Simulation summary

Calculations on 4L MoS2 (AbA/BcB/AbA/BcB) (site letters run upward, cations lowercase and anions uppercase, external field D/ε0 measured along the upward surface normal, nuclei fixed) with DFT-LDA (remark: not checked against measurements) yield a calculated energy gap in an applied field of -2 V/nm of 0.726 eV, a calculated energy gap in an applied field of -1 V/nm of 0.817 eV, a calculated energy gap in an applied field of -0.4 V/nm of 0.850 eV, a calculated energy gap in an applied field of 0 V/nm of 0.859 eV, a calculated energy gap in an applied field of 0.4 V/nm of 0.856 eV and a calculated energy gap in an applied field of 1 V/nm of 0.826 eV. Calculations on multilayer WS2 (N = 4 layers) in AbA/BcB/CaC/AbA registry (site letters run upward, cations lowercase and anions uppercase, external field D/ε0 measured along the upward surface normal, nuclei fixed) with HSE06 on r²SCAN+rVV10 geometries (remark: not checked against measurements) yield a calculated energy gap in an applied field of -2 V/nm of 1.371 eV, a calculated energy gap in an applied field of 0 V/nm of 1.672 eV and a calculated energy gap in an applied field of 2 V/nm of 1.142 eV. Calculations on AbC AcB-stacked antiparallel bilayer HfSe2 (site letters run upward, cations lowercase and anions uppercase, external field D/ε0 measured along the upward surface normal, nuclei fixed) with HSE06 on r²SCAN+rVV10 geometries (remark: not checked against measurements) yield a calculated energy gap in an applied field of -2 V/nm of 0.988 eV, a calculated energy gap in an applied field of 0 V/nm of 1.218 eV and a calculated energy gap in an applied field of 2 V/nm of 1.077 eV. Calculations on 2L In2S3 (α-In2Se3 type, fourfold sides inward, AcBbA BcCaB) (site letters run upward, cations lowercase and anions uppercase, external field D/ε0 measured along the upward surface normal, nuclei fixed) with HSE06 on r²SCAN+rVV10 geometries (remark: not checked against measurements) yield a calculated energy gap in an applied field of -2 V/nm of 1.584 eV, a calculated energy gap in an applied field of 0 V/nm of 1.845 eV and a calculated energy gap in an applied field of 2 V/nm of 1.620 eV. Calculations on an R-type MoSe2/WSe2 heterobilayer (MoSe2 on top) with AbA BcB stacking (stacking sequence read from the bottom, uppercase = anion, commensurately strained, vertical applied field E = D/ε_0, up is positive, frozen geometry) with DFT-LDA (remark: not checked against measurements) yield a calculated energy gap in an applied field of -2 V/nm of 1.168 eV, a calculated energy gap in an applied field of -1 V/nm of 1.189 eV, a calculated energy gap in an applied field of -0.4 V/nm of 1.197 eV, a calculated energy gap in an applied field of 0 V/nm of 1.202 eV, a calculated energy gap in an applied field of 0.4 V/nm of 1.205 eV and a calculated energy gap in an applied field of 1 V/nm of 1.207 eV. Calculations on 3-layer MoSe2 with AbA BcB CaC stacking (site letters run upward, cations lowercase and anions uppercase, external field D/ε0 measured along the upward surface normal, nuclei fixed) with HSE06 on r²SCAN+rVV10 geometries (remark: not checked against measurements) yield a calculated energy gap in an applied field of -2 V/nm of 1.476 eV, a calculated energy gap in an applied field of 0 V/nm of 1.622 eV and a calculated energy gap in an applied field of 2 V/nm of 1.350 eV. With DFT-LDA, we obtain for a parallel bilayer of WSi2N4 in AbBcBbA BcCaCcB stacking (sites lettered from the bottom, anions in capitals, in an applied vertical field D/ε0, positive upward, atoms held fixed) (remark: not checked against measurements) a calculated energy gap in an applied field of -2 V/nm of 1.480 eV, a calculated energy gap in an applied field of -1 V/nm of 1.702 eV, a calculated energy gap in an applied field of -0.4 V/nm of 1.833 eV, a calculated energy gap in an applied field of 0 V/nm of 1.918 eV, a calculated energy gap in an applied field of 0.4 V/nm of 1.994 eV and a calculated energy gap in an applied field of 1 V/nm of 1.965 eV. Calculations on 3-layer WSe2 with AbA BcB CaC stacking (site letters run upward, cations lowercase and anions uppercase, external field D/ε0 measured along the upward surface normal, nuclei fixed) with HSE06 on r²SCAN+rVV10 geometries (remark: not checked against measurements) yield a calculated energy gap in an applied field of -2 V/nm of 1.626 eV, a calculated energy gap in an applied field of 0 V/nm of 1.771 eV and a calculated energy gap in an applied field of 2 V/nm of 1.490 eV.